First-principles data

When cleavage of the CF3CH2OCF2–CHF2 bond in gas-phase CF3CH2OCF2CHF2 (parent molecule: 1,1,2,2-tetrafluoroethyl 2,2,2-trifluoroethyl ether) is calculated with r2SCAN-D4//ωB97X-D3(BJ) (remark: not checked against measurements), the bond dissociation energy at 0 K is 3.67 eV. We ran B2GP-PLYP-D3(BJ)//ωB97X-D3(BJ) on AgCl(N2) → Ag(N2) + Cl (gas phase) (remark: not checked against measurements; a ligand is only loosely held, with no true bond) and found that its bond dissociation energy at 0 K is 3.64 eV. When the gas-phase dissociation Ru(chd)(CO)3 → Ru(CO)3 + chd (chd: 1,3-cyclohexadiene) is calculated with PBE0-D3(BJ)//ωB97X-D3(BJ) (remark: not checked against measurements), the bond dissociation energy at 0 K is 2.77 eV. We ran PBE0-D3(BJ)//ωB97X-D3(BJ) on the gas-phase dissociation C2F5I → CF2I + CF3 (parent molecule: pentafluoroiodoethane) (remark: not checked against measurements) and found that its bond dissociation energy at 0 K is 3.62 eV.